gaseous CHF2CF2CHF2, name: 1,1,2,2,3,3-hexafluoropropane
functional: ωB97M-V//ωB97X-D3(BJ)
remark: probably too low, as the hole spreads too widely
vertical ionisation energy (VIE): 12.53 eV

gaseous SnH2(iPr), name: dihydrido(isopropyl)tin
functional: B2GP-PLYP-D3(BJ)//ωB97X-D3(BJ)
remark: not checked against measurements
vertical ionisation energy (VIE): 7.61 eV
adiabatic ionization potential: 6.87 eV
EA_vert: 1.15 eV
EA_adiab: 1.76 eV
vertical detachment energy (VDE) of the anion: 2.17 eV

gaseous ScI2(OH), name: hydroxodiiodoscandium
functional: ωB97M-V//ωB97X-D3(BJ)
remark: not checked against measurements
vertical ionisation energy (VIE): 9.45 eV
IE_ad (rearranged cation structure): 8.92 eV
EA_adiab: 1.66 eV

gaseous H2O2, name: hydrogen peroxide
functional: PBE0-D3(BJ)//ωB97X-D3(BJ)
vertical ionisation energy (VIE): 11.47 eV
adiabatic ionization potential: 10.33 eV

gaseous RhCl(NH2), name: amidochlororhodium
functional: ωB97M-V//ωB97X-D3(BJ)
remark: not checked against measurements; a ground state's spin is unsure
vertical ionisation energy (VIE): 9.02 eV
adiabatic ionization potential: 8.80 eV
EA_vert: 1.79 eV
EA_adiab: 2.41 eV

gaseous P(CF3)3, name: tris(trifluoromethyl)phosphine
functional: PBE0-D3(BJ)//ωB97X-D3(BJ)
vertical ionisation energy (VIE): 11.35 eV

gaseous AsHCl2, name: dichloroarsine
functional: CCSD(T)//ωB97X-D3(BJ)
vertical ionisation energy (VIE): 10.44 eV

gaseous GaCl2(OH2), name: aquadichlorogallium
functional: r2SCAN-D4//ωB97X-D3(BJ)
remark: not checked against measurements
vertical ionisation energy (VIE): 8.64 eV
adiabatic ionization potential: 7.10 eV
EA_vert: 1.69 eV
adiabatic electron affinity (anion is a weakly bound complex of fragments): 2.80 eV
vertical detachment energy of the anion (weakly bound fragments): 4.01 eV

gaseous CH2(SiH3)2, name: 1,3-disilapropane
functional: CCSD(T)//ωB97X-D3(BJ)
vertical ionisation energy (VIE): 11.07 eV
adiabatic ionization potential: 10.03 eV

gaseous Ti(OEt)3, name: triethoxotitanium
functional: r2SCAN-D4//ωB97X-D3(BJ)
remark: not checked against measurements
vertical ionisation energy (VIE): 6.45 eV
adiabatic ionization potential: 6.20 eV
EA_adiab: 0.00 eV
vertical detachment energy (VDE) of the anion: 0.11 eV

gaseous BMe2Br, name: bromodimethylborane
functional: B2GP-PLYP-D3(BJ)//ωB97X-D3(BJ)
vertical ionisation energy (VIE): 10.23 eV
adiabatic ionization potential: 10.04 eV

gaseous SnCl2Br2, name: dibromodichlorotin
functional: PBE0-D3(BJ)//ωB97X-D3(BJ)
remark: not checked against measurements
vertical ionisation energy (VIE): 10.81 eV
adiabatic ionization potential: 10.34 eV
EA_vert: 1.56 eV
EA_adiab: 2.63 eV
vertical detachment energy (VDE) of the anion: 3.61 eV

gaseous Si(OMe)3(StBu), name: (tert-butanethiolato)trimethoxysilane
functional: B2GP-PLYP-D3(BJ)//ωB97X-D3(BJ)
remark: not checked against measurements
vertical ionisation energy (VIE): 8.76 eV
adiabatic ionization potential: 8.19 eV
adiabatic electron affinity (anion is a weakly bound complex of fragments): 0.29 eV
vertical detachment energy of the anion (weakly bound fragments): 3.44 eV

gaseous InEt2Cl, name: chlorodiethylindium
functional: ωB97M-V//ωB97X-D3(BJ)
remark: not checked against measurements
vertical ionisation energy (VIE): 9.15 eV
adiabatic ionization potential: 8.33 eV
EA_adiab: 0.85 eV
vertical detachment energy (VDE) of the anion: 1.77 eV

gaseous AuBr2, name: gold dibromide
functional: ωB97M-V//ωB97X-D3(BJ)
remark: not checked against measurements
vertical ionisation energy (VIE): 9.85 eV
EA_vert: 4.32 eV
EA_adiab: 4.43 eV
vertical detachment energy (VDE) of the anion: 4.56 eV

gaseous SrMe, name: methylstrontium
functional: B2GP-PLYP-D3(BJ)//ωB97X-D3(BJ)
remark: not checked against measurements
vertical ionisation energy (VIE): 5.17 eV
adiabatic ionization potential: 5.16 eV
EA_vert: 0.80 eV
EA_adiab: 0.84 eV
vertical detachment energy (VDE) of the anion: 0.83 eV

gaseous SnMe(NH2)3, name: triamido(methyl)tin
functional: CCSD(T)//ωB97X-D3(BJ)
remark: not checked against measurements
vertical ionisation energy (VIE): 8.96 eV
adiabatic ionization potential: 8.33 eV

gaseous Zn(OMe), name: methoxozinc
functional: ωB97M-V//ωB97X-D3(BJ)
remark: not checked against measurements
vertical ionisation energy (VIE): 8.48 eV
EA_vert: 1.51 eV
EA_adiab: 1.70 eV
vertical detachment energy (VDE) of the anion: 1.88 eV

gaseous Nb(NtBu)Cl2, name: (tert-butylimido)dichloroniobium
functional: r2SCAN-D4//ωB97X-D3(BJ)
remark: not checked against measurements
vertical ionisation energy (VIE): 7.92 eV
adiabatic ionization potential: 7.48 eV
EA_vert: 1.30 eV

gaseous WH2Cl3, name: trichlorodihydridotungsten
functional: PBE0-D3(BJ)//ωB97X-D3(BJ)
remark: not checked against measurements; a structure keeps a stray imaginary mode
vertical ionisation energy (VIE): 8.42 eV
adiabatic ionization potential: 8.20 eV
EA_vert: 1.69 eV
EA_adiab: 2.20 eV

gaseous Hf(NHMe)(OMe)3, name: trimethoxo(methylamido)hafnium
functional: B2GP-PLYP-D3(BJ)//ωB97X-D3(BJ)
remark: not checked against measurements
vertical ionisation energy (VIE): 8.17 eV
adiabatic ionization potential: 7.58 eV

gaseous Al(OEt), name: ethoxoaluminium
functional: r2SCAN-D4//ωB97X-D3(BJ)
remark: not checked against measurements
vertical ionisation energy (VIE): 8.52 eV
adiabatic ionization potential: 8.40 eV

gaseous ScCl3, name: scandium trichloride
functional: ωB97M-V//ωB97X-D3(BJ)
remark: not checked against measurements
vertical ionisation energy (VIE): 11.67 eV
adiabatic ionization potential: 10.93 eV
EA_vert: 1.62 eV
EA_adiab: 1.92 eV
vertical detachment energy (VDE) of the anion: 2.20 eV

gaseous BiBr2, name: bismuth dibromide
functional: PBE0-D3(BJ)//ωB97X-D3(BJ)
remark: not checked against measurements
vertical ionisation energy (VIE): 8.10 eV
adiabatic ionization potential: 8.07 eV
EA_vert: 2.01 eV
EA_adiab: 2.45 eV
vertical detachment energy (VDE) of the anion: 3.40 eV